First-principles data

r²SCAN ΔSCF on r²SCAN+rVV10 geometries predicts that an N atom (in N2, which has no bond to the surface; bonded to N; one of 2 alike) of reacted N2O (split into N2 (with no bond to the surface) and O (on Si)) on H/Si(100)-(2×1) (1 ML, one H per dimer atom) (adsorption density 0.85 nm⁻²) (remark: other products may be lower; less sure, as electrons probably drifted into a level that the hole pulls down; a charge-transfer final state, so the main line may lie higher) has a N 1s core ionization energy (relative to the vacuum level of the surface with no adsorbate, calibrated using one experimental peak) of 405.94 eV.